Computed values

r2SCAN with HSE06's shift gives melt-quenched amorphous Al0.92Si0.08O1.54 (remark: a learned potential made the glass) a computed Tauc optical gap of 5.633 eV and a real part of the refractive index at 633 nm of 1.682.
r2SCAN with HSE06's shift predicts that melt-quenched amorphous As36Ge24Te40 (remark: a learned potential made the glass; this method failed a lab check: Tauc gap, between like materials) has a computed Tauc optical gap of 0.620 eV.
r2SCAN with HSE06's shift gives melt-quenched amorphous Ge37Se27Te36 (remark: a learned potential made the glass; this method failed a lab check: Tauc gap, between like materials) a computed Tauc optical gap of 0.637 eV.
r2SCAN with HSE06's shift gives melt-quenched amorphous Ta2O5-SiO2 (37.9 mol% Ta2O5, balance SiO2) (remark: a learned potential made the glass) a computed Tauc optical gap of 5.023 eV and a real part of the refractive index at 633 nm of 1.799.